Computed values

GGA-PBEsol run on CaZn2GaAl (space group I-4m2) finished: V/N = 18.4 Å³ per atom
r²SCAN run on cubic La6LuScO2 (space group Fm-3m), +0.5% biaxial strain in the (001) plane finished: lowest Γ-point phonon frequency excluding acoustic modes (imaginary reported as negative) = 42.70 cm^-1
MACE-MPA-0+D3(BJ) (machine-learned potential) run on Ti2Sn3S7Se3 (space group P3m1) finished: lowest Γ-point phonon frequency excluding acoustic modes (imaginary reported as negative) = 15.79 cm^-1
GGA-PBEsol run on rhombohedral Na2LiInBr6 (space group R3) finished: shear modulus (VRH average) = 6.94 GPa, modulus of elasticity (Hill average) = 17.51 GPa, elastic stiffness c11 = 29.22 GPa, elastic stiffness c12 = 10.45 GPa, elastic stiffness c13 = 5.22 GPa, elastic stiffness c33 = 16.32 GPa
HSE06 run on cubic NaYOsH6 (space group F-43m), at 4 GPa finished: calculated E_gap = 4.19 eV
r²SCAN run on tetragonal BaZn2GaGe (space group I-4m2) finished: ρλ along the c-axis = 27.46 10⁻¹⁶ Ω m²
r²SCAN run on Ga3AsSb2 (space group P-3m1) finished: electronic density of states near the Fermi level (within about 0.2 eV) = 0.420 states/eV per atom
GGA-PBEsol run on tetragonal CuHf2As3 (space group P-4m2) finished: lowest Γ-point phonon frequency excluding acoustic modes (imaginary reported as negative) = 60.96 cm^-1
TPSS run on orthorhombic ZrTa2NbB4 (space group Pmm2) finished: E_form = -0.82 eV atom⁻¹
HSE12s run on monoclinic RbLiI2O6 (space group Pm) finished: lowest Γ-point phonon frequency excluding acoustic modes (imaginary reported as negative) = 43.02 cm^-1
HSE12s+SOC run on ZnTl2 (space group I4/mcm) finished: calculated E_gap = 0.00 eV
r²SCAN run on tetragonal Cu3AsS4 (space group I-42m), +3% uniaxial strain along [100], other dimensions held finished: mean nearest-neighbour distance = 2.289 Å, minimum distance from Cu to its nearest neighbors = 2.291 Å, maximum first-shell Cu–neighbour separation r_max = 2.326 Å
LDA run on rhombohedral lithium zirconium chloride (Li2ZrCl6) (space group R-3) finished: calculated smallest valence-to-conduction band gap at the same k-point = 3.477 eV
rVV10 run on trigonal Hf2SnSe4Te2 (space group P3m1) finished: E_form = -0.80 eV atom⁻¹
WC run on Ti2PtPdGa2 (space group P-6m2), at 8 GPa finished: V/N = 14.3 Å³ per atom
r²SCAN run on rhombohedral BaCu2In (space group R-3m), on the lattice of BaPt2In finished: phonon-limited basal-plane resistivity at 300 K = 24.81 uOhm cm, e-ph resistivity at 300 K (I ∥ c) = 148.6 uOhm cm, EPC constant λ = 0.654, 300 K electron mean free path = 4.668 nm